Simulation summary

## neutral aqueous hydrolysis of TaO(OH)2–OTaO(OH)2 (a cluster mimicking Ta2O5) at the Ta–O bond, 6 further explicit waters, in pure water, hydrolysis
ωB97M-V/SMD//B3LYP-D4 results
remark: this method missed its lab check; the metal has fewer neighbors than in many solids, so may react far more easily than its film; the metal may hold too few waters; ωB97M-V's barriers on metals are below measured ones; forms with a further bridge, which can be much lower, were left out
electronic part (gas phase) of the Gibbs activation barrier at 25 °C: 101.1 kJ/mol
ΔΔG‡_solv (continuum model, 25 °C): -32.5 kJ/mol
ΔZPE‡ at 25 °C: -1.2 kJ/mol
thermal enthalpy component of the free energy barrier at 25 °C: -1.7 kJ/mol
−TΔS contribution to ΔG‡ at 25 °C: 2.2 kJ/mol

## the aqueous cleavage of the Ge-Se bond of GeH2(OH)-SeGeH3 (a cluster model of GeSe) by H3PO4, 3 further explicit waters, etchant at 1 mol/L, direct path with no adduct
ωB97M-V/SMD//B3LYP-D4 results
remark: this method missed its lab check; rough, as its top isn't a saddle
electronic part (gas phase) of the Gibbs activation barrier at 25 °C: 9.4 kJ/mol
ΔΔG‡_solv (continuum model, 25 °C): 12.3 kJ/mol
ΔZPE‡ at 25 °C: 2.9 kJ/mol
thermal enthalpy component of the free energy barrier at 25 °C: -2.5 kJ/mol
−TΔS contribution to ΔG‡ at 25 °C: 59.2 kJ/mol